MgCu4Sn-type MgYNi4: calculated and measured properties

### Lattice constant a
| source | value | notes |
|---|---|---|
| r2SCAN meta-GGA | 6.941 Å | calculated |
| GGA-PBEsol | 6.905 Å | calculated |
| measured | 7.023 Å | C15b, 298 K, phase in as-cast multiphase alloy, some Cu on Ni sites, XRD Rietveld refinement |